DFT results

DFT (r2SCAN) run on Ir₇Mg (Fm3̄m) finished: mean Bader charge on magnesium atoms = 1.66 e, mean Bader charge on iridium atoms = -0.24 e
DFT (r2SCAN) run on LuIr3B2 (P6/mmm) finished: real part of the dielectric constant at a wavelength of 633 nm = 9.2, imaginary part of the dielectric function at 633 nm = 17
DFT (r2SCAN) run on CuRhZrHf (Amm2) finished: Zr quadrupolar coupling constant CQ (absolute value) = 22.1 MHz, maximum zirconium nuclear quadrupole resonance (NQR) frequency = 6.61 MHz, Vzz at the Rh nucleus = 6.28 ×10²¹ V/m², rhodium electric field gradient (EFG) asymmetry parameter = 0.27, Vzz at the Cu nucleus = 4.50 ×10²¹ V/m², copper electric field gradient (EFG) asymmetry parameter = 0.17
r2SCAN+rVV10 run on ScCeCs₂Se₄ (P3̄m1) finished: volume magnetization μ0M = 0.046 T
r2SCAN+U run on Al₂FeO₄ (P1) finished: mean Bader atomic volume of iron = 10.6 Å^3, mean Bader atomic volume of aluminum = 3.3 Å^3, mean Bader atomic volume of oxygen = 12.7 Å^3
DFT (r2SCAN) run on RuMg₈ (I4/mmm) finished: B0 = 48 GPa
DFT (r2SCAN) run on Ni8ZnGe2 (Immm) finished: mean Bader charge on nickel atoms = -0.07 e, mean Bader charge on zinc atoms = 0.28 e, mean Bader charge on germanium atoms = 0.14 e
DFT (r2SCAN) run on RhNiScGe₃ (I4/mmm) finished: absorptive part ε2 of the interband dielectric function averaged from 800 to 2500 nm = 34
DFT (r2SCAN) run on Ni2Pt (Cm) finished: Ni spin moment magnitude (with SOC) = 0.90 μ_B, Pt spin moment magnitude (with SOC) = 0.31 μ_B, total ms (with SOC) = 1.96 μB per formula unit
r2SCAN+U run on V₂P₃O₁₂ (P2₁/c) finished: Pugh's ratio B/G = 1.15, P-wave velocity VP = 6.66 km s⁻¹, S-wave velocity VS = 4.22 km s⁻¹, average sound velocity = 4.65 km s⁻¹, Debye temperature (ΘD) = 604 K, κ_min = 1.6 W m-1 K-1
DFT (r2SCAN) run on WScSi (Pnma) finished: elastic tensor component C11 = 279 GPa, elastic tensor component C12 = 123 GPa, elastic tensor component C13 = 89.1 GPa, elastic tensor component C22 = 219 GPa, elastic tensor component C23 = 105 GPa, elastic tensor component C33 = 337 GPa
DFT (r2SCAN) run on HfReSi (P-62m) finished: volume = 15.7 Å³/atom
DFT (r2SCAN) run on Sn₄Pd₁₅Ta (P4/mmm) finished: density of states at the Fermi energy = 0.14 per eV per atom
r2SCAN+rVV10 run on C16H11Cl4CsO6 (P-1) finished: elastic tensor component C11 = 22.3 GPa, elastic tensor component C12 = 10.2 GPa, elastic tensor component C13 = 10.2 GPa, elastic tensor component C22 = 25.2 GPa, elastic tensor component C23 = 9.2 GPa, elastic tensor component C33 = 14.6 GPa
DFT (r2SCAN) run on Ba2InF8 (C2/m) finished: Vzz at the Ba nucleus = 12.1 ×10²¹ V/m², barium electric field gradient (EFG) asymmetry parameter = 0.80, Ba quadrupolar coupling constant CQ (absolute value) = 69.2 MHz, maximum barium nuclear quadrupole resonance (NQR) frequency = 38.1 MHz, Vzz at the In nucleus = 24.6 ×10²¹ V/m², indium electric field gradient (EFG) asymmetry parameter = 0.22
DFT (r2SCAN) run on AuPtCaSb₂ (P2₁/m) finished: interband imaginary permittivity ε″ at 0.5 eV = 64, interband imaginary permittivity ε″ at 0.75 eV = 53, interband imaginary permittivity ε″ at 1 eV = 32, interband imaginary permittivity ε″ at 1.25 eV = 21, interband imaginary permittivity ε″ at 1.5 eV = 14, interband imaginary permittivity ε″ at 2 eV = 13
r2SCAN+rVV10 run on C13H13NO2 (P21) finished: volume = 9.1 Å³/atom
DFT (r2SCAN) run on CsZn2HP2O8 (Cmce) finished: Pugh's ratio B/G = 2.22, P-wave velocity VP = 4.31 km s⁻¹, S-wave velocity VS = 2.29 km s⁻¹, average sound velocity = 2.56 km s⁻¹, Debye temperature (ΘD) = 312 K, κ_min = 0.83 W m-1 K-1
DFT (r2SCAN) run on Cu₃Ba₂Si₅ (Ibam) finished: Vzz at the Ba nucleus = 3.51 ×10²¹ V/m², barium electric field gradient (EFG) asymmetry parameter = 0.67, Ba quadrupolar coupling constant CQ (absolute value) = 20.0 MHz, maximum barium nuclear quadrupole resonance (NQR) frequency = 10.7 MHz
DFT (r2SCAN) run on WTiC₂ (R3̄m) finished: Drude plasma frequency = 5.69 eV, root-mean-square Fermi velocity = 6.65 ×10⁵ m/s, product of resistivity and mean free path = 10.3 ×10⁻¹⁶ Ω m², ωp,min = 4.96 eV, maximum plasma energy ħω_p = 6.01 eV, best-axis ρλ = 9.23 ×10⁻¹⁶ Ω m²
hybrid DFT (HSE06) run on Be₂AgRbF₆ (C2/c) finished: theoretical bandgap = 5.30 eV
DFT (r2SCAN) run on ZrDy₂S₅ (Pnma) (remark: 4f levels left out) finished: E_above_hull = 0.0 meV per atom, density ρ = 5.90 g cm⁻³
DFT (r2SCAN) run on GaYO₃ (C2/c) finished: dNN(Ga–O) = 1.81 Å, dNN(Y–O) = 2.17 Å
r2SCAN + SOC run on KAsO₂ (Pbcm) finished: electronic band gap at the r2SCAN+SOC level = 4.25 eV
DFT (r2SCAN) run on Ga₂Co₄Nb₃ (P3̄m1) finished: density of states at the Fermi energy = 0.41 per eV per atom
DFT (r2SCAN) run on Sn₃GaPd₄Sr₂ (P4̄m2) finished: Sn 5s orbital occupancy per atom = 1.5, barycentre of the filled part of the Sn 5s band referenced to the Fermi energy = -7.57 eV, Sn 5p orbital occupancy per atom = 2.9, barycentre of the filled part of the Sn 5p band referenced to the Fermi energy = -2.71 eV
DFT (r2SCAN) run on GaMn₅ (Cmmm) finished: net magnetization = 0.00 μB/atom
DFT (r2SCAN) run on PbCrPaO6 (P312) finished: Cr spin moment magnitude (with SOC) = 2.39 μ_B
DFT (r2SCAN) run on Ga₅ZnTi₄ (P4/m) finished: rigidity modulus = 78.9 GPa, Young's modulus E = 194 GPa, Poisson ratio (ν) = 0.23, density ρ = 6.51 g cm⁻³, modulus of hydrostatic compression = 119 GPa, Ranganathan–Ostoja-Starzewski anisotropy index = 0.37
r2SCAN+U run on CoP4O11 (P-1) finished: Co 3d orbital occupancy per atom = 7.1, occupied Co 3d band center relative to the valence band maximum = -2.09 eV, P 3p orbital occupancy per atom = 1.0, occupied P 3p band center relative to the valence band maximum = -6.97 eV, O 2p orbital occupancy per atom = 4.8, occupied O 2p band center relative to the valence band maximum = -4.32 eV
r2SCAN+U run on CoBiBa₂O₆ (I4/mmm) finished: maximum spin moment within an atomic sphere = 2.86 μ_B
r2SCAN+U run on YCeCl₃ (C2/m) finished: net magnetization = 0.00 μB/atom